K3CaNi2F9 [P-3m1, no. 164] by r2SCAN+U -> mean Bader charge on potassium atoms 0.90 e, mean Bader charge on calcium atoms 1.65 e, mean Bader charge on nickel atoms 1.49 e, mean Bader charge on fluorine atoms -0.81 e
Cs5USe5 [C2/m, no. 12] by r2SCAN+rVV10 -> mean Bader charge on cesium atoms 0.76 e, mean Bader charge on uranium atoms 2.04 e, mean Bader charge on selenium atoms -1.17 e
La2BiAs [P63/mmc] by r2SCAN+rVV10 -> mean Bader charge on lanthanum atoms 1.61 e, mean Bader charge on bismuth atoms -1.49 e, mean Bader charge on arsenic atoms -1.73 e
SrCuAlSe3 [P21/m, no. 11] by r²SCAN -> mean Bader charge on strontium atoms 1.51 e, mean Bader charge on copper atoms 0.27 e, mean Bader charge on aluminum atoms 2.21 e, mean Bader charge on selenium atoms -1.33 e
Rb3SnF7 [Cm, no. 8] by r²SCAN -> mean Bader charge on rubidium atoms 0.92 e, mean Bader charge on tin atoms 2.83 e, mean Bader charge on fluorine atoms -0.80 e
Li4CrNbO6 [C2, no. 5] by r2SCAN+U -> mean Bader charge on lithium atoms 0.90 e, mean Bader charge on chromium atoms 1.82 e, mean Bader charge on niobium atoms 2.82 e, mean Bader charge on oxygen atoms -1.37 e
Sr3Au2Zn2P4 [P-3m1, no. 164] by r²SCAN -> mean Bader charge on strontium atoms 1.46 e, mean Bader charge on gold atoms -0.65 e, mean Bader charge on zinc atoms 0.62 e, mean Bader charge on phosphorus atoms -1.08 e
RbBeAs [C2/m] by r2SCAN+rVV10 -> mean Bader charge on rubidium atoms 0.76 e, mean Bader charge on beryllium atoms 1.56 e, mean Bader charge on arsenic atoms -2.32 e
YFeIr [Imma, no. 74] by r²SCAN -> mean Bader charge on yttrium atoms 1.61 e, mean Bader charge on iron atoms 0.02 e, mean Bader charge on iridium atoms -1.63 e
Ce3RuSn6 [Cmcm, no. 63] by r²SCAN -> mean Bader charge on cerium atoms 1.38 e, mean Bader charge on ruthenium atoms -1.01 e, mean Bader charge on tin atoms -0.52 e
Lu3Y5O12 [P1, no. 1] by r²SCAN -> mean Bader charge on lutetium atoms 2.18 e, mean Bader charge on yttrium atoms 2.21 e, mean Bader charge on oxygen atoms -1.47 e
TlSmTe2 [R-3m, no. 166] by r2SCAN+rVV10 -> mean Bader charge on thallium atoms 0.50 e, mean Bader charge on samarium atoms 1.74 e, mean Bader charge on tellurium atoms -1.12 e
Ba6Pt2Br3Cl [C2/m, no. 12] by r2SCAN+rVV10 -> mean Bader charge on barium atoms 1.24 e, mean Bader charge on platinum atoms -1.91 e, mean Bader charge on bromine atoms -0.90 e, mean Bader charge on chlorine atoms -0.92 e
Sr2RhAg [P4/mmm, no. 123] by r²SCAN -> mean Bader charge on strontium atoms 1.25 e, mean Bader charge on rhodium atoms -1.54 e, mean Bader charge on silver atoms -0.96 e
PdPt3Cu2 [Fddd] by r²SCAN -> mean Bader charge on palladium atoms -0.04 e, mean Bader charge on platinum atoms -0.24 e, mean Bader charge on copper atoms 0.38 e
Ca2NiAg [Amm2] by r²SCAN -> mean Bader charge on calcium atoms 1.32 e, mean Bader charge on nickel atoms -1.29 e, mean Bader charge on silver atoms -1.34 e
Re3Se4Cl [P-1, no. 2] by r2SCAN+rVV10 -> mean Bader charge on rhenium atoms 0.76 e, mean Bader charge on selenium atoms -0.43 e, mean Bader charge on chlorine atoms -0.56 e
HfZn2Al [P4/mmm, no. 123] by r²SCAN -> mean Bader charge on hafnium atoms 1.14 e, mean Bader charge on zinc atoms -0.61 e, mean Bader charge on aluminum atoms 0.07 e
Eu3S2F4 [I4/mmm] by r²SCAN -> mean Bader charge on europium atoms 1.92 e, mean Bader charge on sulfur atoms -1.21 e, mean Bader charge on fluorine atoms -0.83 e
Ag8As [I4/mmm, no. 139] by r²SCAN -> mean Bader charge on silver atoms 0.04 e, mean Bader charge on arsenic atoms -0.33 e
C8H9NO6 [Pc, no. 7] by r2SCAN+rVV10 -> mean Bader charge on carbon atoms 0.70 e, mean Bader charge on hydrogen atoms 0.36 e, mean Bader charge on oxygen atoms -1.24 e, mean Bader charge on nitrogen atoms -1.38 e
YScAg6 [C2/m, no. 12] by r²SCAN -> mean Bader charge on yttrium atoms 1.72 e, mean Bader charge on scandium atoms 1.61 e, mean Bader charge on silver atoms -0.55 e
ScZn2In [Cmcm] by r²SCAN -> mean Bader charge on scandium atoms 1.42 e, mean Bader charge on zinc atoms -0.45 e, mean Bader charge on indium atoms -0.53 e
DyBi2O4Br [P4/mmm, no. 123] by r²SCAN -> mean Bader charge on dysprosium atoms 2.25 e, mean Bader charge on bismuth atoms 1.87 e, mean Bader charge on oxygen atoms -1.31 e, mean Bader charge on bromine atoms -0.72 e